First-principles data

We ran r2SCAN molecular dynamics on one impact of a neutral 25 eV Ar atom on H-terminated Si(111) with 5.2 H per nm² replaced by F (normal incidence, impact parameter 1.28 Å to F (1.6 Å above the top) and 1.25 Å to Si (0.1 Å below the top), slab at 0 K) (remark: one trajectory, not a mean) and found that its highest single-atom hydrogen recoil energy in the target is 0.17 eV.